Computed values

[HSE] orthorhombic Rb2CuBr2Cl2 (Cmce, No. 64): max. abs. magnetic moment per Cu atom (within atomic spheres) = 0.62 μB
[HSE] orthorhombic ZnMnSnO4 (Imma, No. 74): max. abs. magnetic moment per Mn atom (within atomic spheres) = 4.22 μB
[HSE] monoclinic Sr3CeTi4O12 (Pm, No. 6): max. abs. magnetic moment per Ce atom (within atomic spheres) = 0.95 μB, max. abs. magnetic moment per Ti atom (within atomic spheres) = 0.18 μB
[HSE] rhombohedral Ce2SeF4 (R-3m, No. 166): max. abs. magnetic moment per Ce atom (within atomic spheres) = 0.95 μB
[HSE] spinel NiRh2S4: max. abs. magnetic moment per Ni atom (within atomic spheres) = 1.37 μB
[HSE] monoclinic PbMnO3 (C2/c, No. 15): max. abs. magnetic moment per Mn atom (within atomic spheres) = 2.60 μB
[HSE] monoclinic Sr3LaCr2Mo2O12 (Pm, No. 6): max. abs. magnetic moment per Cr atom (within atomic spheres) = 2.35 μB, max. abs. magnetic moment per Mo atom (within atomic spheres) = 0.98 μB
[HSE] triclinic Mg2FeMoO6 (P1, No. 1): max. abs. magnetic moment per Fe atom (within atomic spheres) = 3.35 μB
[HSE] rhombohedral Ba2Ta3WO12 (R-3m, No. 166): max. abs. magnetic moment per W atom (within atomic spheres) = 0.44 μB
[HSE] monoclinic Ba3Sn2VO9 (C2/m, No. 12): max. abs. magnetic moment per V atom (within atomic spheres) = 0.80 μB
[HSE] monoclinic Ba2Pt3IrO12 (C2/m, No. 12): max. abs. magnetic moment per Ir atom (within atomic spheres) = 0.32 μB, max. abs. magnetic moment per Pt atom (within atomic spheres) = 0.30 μB, max. abs. magnetic moment per O atom (within atomic spheres) = 0.24 μB
[HSE] cubic Sr2TiIrO6 (Fm-3m, No. 225): max. abs. magnetic moment per Ir atom (within atomic spheres) = 0.47 μB